## Mo/o-ZrO2/Mo stack in short circuit ((001)-oriented Pca2_1 film, (110)-oriented metal), ferroelectric thickness 10 cation layers, mismatch strain applied to the bcc Mo metal, abrupt junctions, one domain, P referred to centrosymmetric cubic fluorite
r2SCAN+rVV10 results
remark: not checked against measurements
principal strain ε_min of the electrode constrained to the film lattice (negative if compressive): 1.2 %
maximum in-plane principal strain applied to the electrode to match the film (positive for tension): 3.0 %

## a shorted capacitor of tetragonal (P4mm) PbTiO3 (001) between O-ended IrO2(110) electrodes, 11 cation planes thick, ending in TiO2, rutile IrO2 strained to fit the film, abrupt single-domain model
r2SCAN+rVV10 results
remark: not checked against measurements
principal strain ε_min of the electrode constrained to the film lattice (negative if compressive): -3.5 %
maximum in-plane principal strain applied to the electrode to match the film (positive for tension): -3.5 %